First-principles data

ilmenite-type ZnTiO3 (R-3); the RPA on formation and cohesion (on r²SCAN's orbitals); cohesive energy by the RPA: 5.23 eV per atom
CoNiSi₄ (R3̄m, no. 166); the RPA on formation and cohesion (on r²SCAN's orbitals); cohesive energy by the RPA: 4.72 eV per atom
olivine-type BeF₄Na₂; the RPA on formation and cohesion (on r²SCAN's orbitals); cohesive energy by the RPA: 4.41 eV per atom; formation energy by the RPA: -3.25 eV per atom
diamond cubic Si (Fd-3m); the RPA on formation and cohesion (on r²SCAN's orbitals); cohesive energy by the RPA: 4.46 eV per atom; formation energy by the RPA: 0.00 eV per atom [observed: cohesive energy 455.6 kJ/mol (heat of sublimation)]